Calculated properties

Within r2SCAN shifted to the HSE06 gap, chekhovichite (Bi2O11Te4) is found to have a refractive index at long wavelengths of 2.21, an electronic permittivity of 4.91, a refractive index at 589 nm of 2.30, a birefringence at long wavelengths of 0.071, a birefringence at 589 nm of 0.084 and a Abbe number of 21. When Bi2O11Te4 (chekhovichite, P21) is measured, the refractive index is 2.65 (at 589 nm, greatest principal value).

CaLaPd2 (space group #123) was studied in r²SCAN, where its states at the Fermi level per eV per atom of its element (Ca 3d) equals 0.31, its states at the Fermi level per eV per atom of its element (La 5d) equals 0.62, its states at the Fermi level per eV per atom of its element (La 4f) equals 0.067 and its states at the Fermi level per eV per atom of its element (Pd 4d) equals 0.11.

Al16Ca2Pt9 (space group #71) was studied in r²SCAN, where its resistivity times mean free path along worst axis equals 42.3 ×10⁻¹⁶ Ω m².

Within r2SCAN+rVV10, AgSbSe3Sr (space group #11) is found to have a volume of 26.2 Å³/atom.

Within r²SCAN, FO4SeTl3 (space group #215) is found to have a formation energy of -1.10 eV/atom.

Within r²SCAN, Ba2GaPt4Sn3 (space group #115) is found to have a mean Bader basin volume (Ba) of 25.1 Å³, a mean Bader basin volume (Pt) of 26.6 Å³, a mean Bader basin volume (Ga) of 16.9 Å³ and a mean Bader basin volume (Sn) of 20.7 Å³.

EuBe3O4 (space group P-62c) was studied in r²SCAN, where its volume equals 10.1 Å³/atom.

RbMnSb (space group P4/nmm) was studied in r2SCAN+rVV10, where its magnetic moment equals 0.00 μB/atom.